First-principles data

When the AlAs0.875Sb0.125–AlAs0.375Sb0.625 heterointerface on InP(001) is calculated with HSE06 + spin-orbit coupling, the electron barrier from the first layer into the second is 0.269 eV, the hole barrier from the first layer into the second is -0.392 eV, the computed first layer's gap is 1.537 eV and the computed second layer's gap is 1.414 eV.

When tetragonal BaMoO4(001) covered by orthorhombic SrRuO3(010) is calculated with r²SCAN+rVV10 with HSE06 band edges (remark: this method failed a lab check: a barrier's change between two metals on one substrate), the electron barrier is 1.53 eV and the hole barrier is 4.00 eV.

When cubic Ac(100) deposited on cubic BaO(100) is calculated with r²SCAN+rVV10 (remark: this method failed a lab check: work of separation), the work of separation is 1.08 J/m².

We ran r²SCAN+rVV10 on monoclinic CuAl(11-2) deposited on tetragonal WSi2(101) and found that its work of separation is 2.78 J/m², its shortest distance across is 2.30 Å and its contact potential is -0.76 eV.

We ran HSE06 + spin-orbit coupling on the In0.1875Ga0.8125P–In0.1875Al0.8125As0.5625P0.4375 heterointerface on In0.1875Ga0.8125P(001) and found that its electron barrier from the first layer into the second is -0.405 eV, its hole barrier from the first layer into the second is 0.024 eV, its computed first layer's gap is 2.201 eV and its computed second layer's gap is 1.820 eV.

When orthorhombic Zr2Se(110) deposited on orthorhombic Co2Si(100) is calculated with r²SCAN+rVV10, the work of separation is 4.76 J/m², the shortest distance across is 2.35 Å and the contact potential is -0.61 eV.

We ran r²SCAN+rVV10 on Hf(0001) on YVO4(110) (zircon structure) (remark: the interface didn't stay intact; this method failed its lab check) and found that its work of separation is 2.33 J/m², its work of adhesion (at most twice the metal's surface energy) is 2.33 J/m² and its contact angle is 86 degrees.

We ran r²SCAN+rVV10 on R-3m Ba3P2O8(01-15) on P63mc CdSe(10-10) and found that its work of separation is 0.48 J/m², its shortest distance across is 2.27 Å and its interface dipole is -1.01 eV.

We ran r²SCAN on Sc in place of Pt at the interface of PtSi(001) on Si(001) (0.84×10¹⁴ per cm²) (remark: another sort of site lies lower; an idealized interface; this method failed its lab check) and found that its segregation energy (from the interior of PtSi) is -1.61 eV.

When β-Al0.5In0.25Ga1.25O3/β-AlGaO3 on β-Ga2O3(010) is calculated with a dielectric-dependent hybrid + spin-orbit coupling (remark: this method failed a lab check: barrier for holes), the hole barrier from the first layer into the second is 0.090 eV.

We ran r²SCAN+rVV10 on cubic BN(110) deposited on W(110) (Im-3m) (remark: an idealized interface; this method failed its lab check) and found that its inverse interface capacitance with relaxed ions is -1.4 m²/F and its added equivalent oxide thickness with relaxed ions is -0.5 Å.

We ran r²SCAN+rVV10 with HSE06 band edges on SnSb2Te4 on PtTe2 (remark: this method failed a lab check: barrier for holes) and found that its hole barrier from the lower sheet into the upper is 0.404 eV.

When In0.1875Ga0.8125As0.5Sb0.5/Hg0.375Zn0.3125Mg0.3125S0.875Te0.125 on InP(110) is calculated with HSE06 + spin-orbit coupling, the hole barrier from the first layer into the second is 1.303 eV, the computed first layer's gap is 0.609 eV and the computed second layer's gap is 1.488 eV.

When a bilayer with WS2 on top of Sb2Te2Se is calculated with r²SCAN+rVV10, the binding energy is 15.86 meV/Å², the spacing is 3.539 Å and the interface dipole is 0.036 eV.

When Fe(110) deposited on GaN(10−10) is calculated with r²SCAN+rVV10 with HSE06 band edges, the electron barrier is 1.12 eV. When Fe on GaN is measured, the Schottky barrier for electrons is 0.85 eV (n-type, chemically cleaned, air-exposed, I-V).

When hexagonal NbGe2(10-11) deposited on hexagonal AlN(11-20) is calculated with r²SCAN+rVV10 (remark: this method failed a lab check: work of separation), the work of separation is 1.81 J/m².

When hexagonal TaB2(10-11) deposited on cubic Gd2O3(110) is calculated with r²SCAN+rVV10 (remark: this method failed a lab check: work of separation), the work of separation is 1.35 J/m².

We ran r²SCAN+rVV10 on hexagonal Ni3N(0001) deposited on cubic ScF3(110) (remark: this method failed a lab check: work of separation) and found that its work of separation is 0.67 J/m².

When the Ru3Pd/Al2O3 interface is calculated with r²SCAN (remark: a learned potential made the glass; this method failed a lab check: effective work function on HfO₂), the effective work function is 4.682 eV.

We ran r²SCAN+rVV10 on cubic TbMg(110) deposited on tetragonal InGaSb2(100) [zincblende (110)] (remark: this method failed a lab check: work of separation) and found that its work of separation is 1.71 J/m².

When tetragonal AlInAs2(001) [zincblende (100)] deposited on cubic PbS(100) is calculated with r²SCAN+rVV10, the work of separation is 0.76 J/m², the shortest distance across is 2.77 Å and the interface dipole is 0.48 eV.

When a cubic AlSb(100)/cubic InAs(100) junction, coincidence cell 3 is calculated with r²SCAN+rVV10 with HSE06 band edges (remark: this method missed its lab check), the conduction offset (film less substrate) is 1.43 eV. Measurements on the interface of AlSb with InAs find a conduction band offset of 1.35 eV (AlSb's edge is the higher, 300 K).

When the Zn0.8125Mg0.1875S0.1875Se0.8125–GaAs heterointerface on Ge(110) is calculated with HSE06 + spin-orbit coupling (remark: this method failed a lab check: barrier for electrons), the electron barrier from the first layer into the second is -0.089 eV.

We ran r²SCAN+rVV10 on TiAl(101) deposited on Sc2O3(110) and found that its spacing is 1.27 Å.

We ran r²SCAN on the crystalline MoTiN2/HfSiO4 interface, interfacial oxygen 2 nm⁻² (remark: a learned potential made the glass) and found that its work function of the parted electrode is 4.474 eV and its unrelaxed work of separation is 1.750 J/m².

We ran r²SCAN+rVV10 on cubic AlAs(110) deposited on tetragonal AgAlTe2(101) and found that its work of separation is 0.61 J/m², its shortest distance across is 2.46 Å and its interface dipole is 0.05 eV.

We ran r²SCAN with HSE06 band edges on VN on AlGaSb2(001) (remark: this method failed a lab check: a barrier's change between two contacts on one III–V crystal; this method failed a lab check: a barrier's change between two nitrides or other such compounds on Si or Ge) and found that its electron barrier is 0.56 eV and its hole barrier is 0.29 eV.

When a tetragonal InGaP2(100) [zincblende (110)]/cubic InP(110) junction is calculated with r²SCAN+rVV10 with HSE06 band edges (remark: not checked against measurements), the valence offset (film less substrate) is 0.00 eV and the conduction offset (film less substrate) is 0.40 eV.

When Nb(110) on WO3(001) (monoclinic tungsten trioxide structure) is calculated with r²SCAN+rVV10, the spacing is 0.97 Å.

We ran r²SCAN with HSE06 band edges on the crystalline Nb3Sc/ZrO2 interface, interfacial oxygen 2 nm⁻² (remark: a learned potential made the glass; doubtful) and found that its hole barrier is 4.223 eV.

When the Zn0.8Ti0.2O1.2/GaN insulator-semiconductor interface is calculated with dielectric-dependent PBE0 (remark: a learned potential made the glass), the computed insulator gap is 3.963 eV.

When orthorhombic V2B3(010) deposited on cubic RuGe(100) is calculated with r²SCAN+rVV10 (remark: this method failed a lab check: work of separation), the work of separation is 4.25 J/m².